At the r2SCAN+rVV10 level, tetragonal Ca₂Ir in I4/mcm, no. 140 shows a magnetic moment of 0.00 μB per atom.
According to r2SCAN+rVV10, vacancy-ordered double perovskite cesium hexabromoplatinate has a magnetic moment of 0.00 μB per atom.
At the r2SCAN+D3 level, orthorhombic BaICl (barium chloroiodide) in Pnma, no. 62 shows a magnetic moment of 0.00 μB per atom.
According to r2SCAN+rVV10, monoclinic ScTh₂Te₄ in C2/m, no. 12 has a magnetic moment of 0.13 μB per atom.
At the DFT (r2SCAN) level, tetragonal tungsten bronze K₂LaNb₅O₁₅ in P4/mbm, no. 127 shows a magnetic moment of 0.00 μB per atom.
According to DFT (r2SCAN), hexagonal LaAuO₂ in P6₃/mmc, no. 194 has a magnetic moment of 0.00 μB per atom.
At the DFT (r2SCAN) level, L12 HfAl3 in Pm-3m shows a magnetic moment of 0.00 μB per atom.
At the DFT (r2SCAN) level, trigonal BaSi₂B₂O₈ in P3̄, no. 147 shows a magnetic moment of 0.00 μB per atom.
According to r2SCAN+rVV10, monoclinic BeSn₂OF₄ in C2/m, no. 12 has a magnetic moment of 0.00 μB per atom.
At the DFT (r2SCAN) level, NaSn2 in P6/mmm shows a magnetic moment of 0.00 μB per atom.
According to r2SCAN+rVV10, Cd3Te2I2 in P-4m2 has a magnetic moment of 0.00 μB per atom.
According to DFT (r2SCAN), hexagonal HfS (hafnium monosulfide) in P6₃/mmc, no. 194 has a magnetic moment of 0.00 μB per atom.
According to DFT (r2SCAN), cubic ZrRu₃B in Pm3̄m, no. 221 has a magnetic moment of 0.00 μB per atom.
According to r2SCAN+rVV10, rhombohedral RbWCl₆ in R3̄, no. 148 has a magnetic moment of 0.00 μB per atom.
At the DFT (r2SCAN) level, zeta′-Au₅Sn shows a magnetic moment of 0.00 μB per atom.
According to r2SCAN+U, alpha-Fe2O3 in R-3c has a magnetic moment of 0.00 μB per atom. Measurements on it find a saturation moment per atom of 0.002 μB (α (hematite), in a saturating field, along perpendicular to [111], weak ferromagnetic moment of canted antiferromagnet).
According to r2SCAN+rVV10, Ba2RhH4 in I4/mmm (remark: the magnetic order is undecided) has a magnetic moment of 0.05 μB per atom.
At the vdW-DF-cx level, trigonal LiSbPoO₆ in P312, no. 149 shows a magnetic moment of 0.00 μB per atom.
At the vdW-DF-cx level, trigonal SnSiP in P3̄m1, no. 164 shows a magnetic moment of 0.00 μB per atom.
At the DFT (r2SCAN) level, tetragonal NaCa₂ in I4/mmm, no. 139 shows a magnetic moment of 0.00 μB per atom.
According to vdW-DF-cx, triclinic Li₂PdF₄ in P1̄, no. 2 has a magnetic moment of 0.00 μB per atom.
At the r2SCAN+rVV10 level, InBr in Fm-3m shows a magnetic moment of 0.00 μB per atom.
At the DFT (r2SCAN) level, Na2TaSbO6 in P21/c shows a magnetic moment of 0.00 μB per atom.
At the DFT (r2SCAN) level, cubic NaTl₂BiF₆ in Fm3̄m, no. 225 shows a magnetic moment of 0.00 μB per atom.
At the r2SCAN+rVV10 level, scheelite-type sodium bismuth tungstate in I4̄, no. 82 shows a magnetic moment of 0.00 μB per atom.
At the DFT (r2SCAN) level, tetragonal Ca₃Be₄Si₄ in I4/mmm, no. 139 shows a magnetic moment of 0.00 μB per atom.
At the DFT (r2SCAN) level, tetragonal LaThB₄C₄ in P4/m, no. 83 shows a magnetic moment of 0.00 μB per atom.
At the DFT (r2SCAN) level, cubic Tm₂NiPd₃Sn₂ in Pn3̄m, no. 224 (remark: 4f moments left out) shows a magnetic moment of 0.00 μB per atom.
At the r2SCAN+rVV10 level, trigonal Li₂HfP₂ in P3̄m1, no. 164 shows a magnetic moment of 0.00 μB per atom.
At the DFT (r2SCAN) level, tetragonal Pt₄Zn₃Al in I4/mmm, no. 139 shows a magnetic moment of 0.00 μB per atom.
According to DFT (r2SCAN), rhombohedral La₂Hg₁₇ in R3̄m, no. 166 has a magnetic moment of 0.00 μB per atom.
According to r2SCAN+D4, GeSb3Te5I in R3m has a magnetic moment of 0.00 μB per atom.